{"formula": "amorphous HfO2 with 6.7 OH/nm²", "case": "Hf(NO3)4 adsorbed on a full inhibitor layer of butanethiol (bound by BuSH + OH* → C4H9S* + H2O; 3.3 per nm²), less one molecule per cell,, 1.19 nm² cell, gas at 10 Pa", "xc": "transition-state theory on r2SCAN+rVV10", "remark": "not checked against measurements; one patch of a glass that a learned potential made; with estimated vibrations", "log10 of the equilibrium fractional coverage of the molecular (non-dissociated) precursor state at 250 °C, ignoring its reactions": -0.1}